| Crystal | Symmetry | System | Functional | Remark | Electron-phonon resistivity at 300 K [μΩ·cm] | measured |
|---|---|---|---|---|---|---|
| LaZrSi3 | P63/mmc | - | r2SCAN meta-GGA | - | 24.6 | - |
| Zr4AlGa | I422 | - | DFT (PBEsol) | - | 47.3 | - |
| TaIrRhZn | I-4m2 | - | DFT (PBEsol) | - | 10.6 | - |
| NbVCu2Ge4 | P4mm | - | DFT (PBEsol) | doubtful | 82.2 | - |
| V6Sn2O | P-3m1 | - | DFT (PBEsol) | - | 57.4 | - |
| TiPdRhGa | I-4m2 | - | r2SCAN meta-GGA | doubtful | 41.1 | - |
| PtNi2Si | I4/mcm | - | DFT (PBEsol) | - | 18.8 | - |
| Mg6ZnAl | Pm-3 | - | r2SCAN meta-GGA | - | 12.2 | - |
| TiRh3 | P63/mmc | - | r2SCAN meta-GGA | - | 18.6 | - |
| D022 VNi3 | - | - | r2SCAN meta-GGA | - | 13.6 | - |
| CsCl-type YAl | - | - | DFT (PBEsol) | - | 20.8 | - |
| Y2PdAg | P4/mmm | - | DFT (PBEsol) | - | 19.5 | - |
| MoNiSi | Imma | with the lattice vectors of MoNiGa | DFT (PBEsol) | - | 58.9 | - |
| AuSn2 | R-3m | - | DFT (PBEsol) | - | 15.7 | AuSn2 (Pbca): resistivity 33.3 μΩ cm (298 K) |
| SrMgPd2Ga | I-4m2 | - | DFT (PBEsol) | - | 12.0 | - |
| WV3C4 | Pmm2 | - | r2SCAN meta-GGA | doubtful | 95.2 | - |
| LuSi | Cmcm | - | DFT (PBEsol) | - | 18.6 | resistivity 77 μΩ cm (298 K) |
| Ti2TaPd3Ge3 | Amm2 | - | DFT (PBEsol) | doubtful | 72.5 | - |
| Li5Cd4 | P-3m1 | - | DFT (PBEsol) | - | 12.1 | - |
| YGa3Al2 | P-3m1 | - | r2SCAN meta-GGA | - | 14.3 | - |
| Zr2NbMoC3 | R3m | - | DFT (PBEsol) | - | 53.2 | - |
| Li2BaMg2Ge2 | R-3m | - | DFT (PBEsol) | doubtful | 71.8 | - |
| Rh3Al | P63/mmc | - | DFT (PBEsol) | - | 33.2 | - |
| Ta2Pd | P4/nmm | - | r2SCAN meta-GGA | - | 22.6 | - |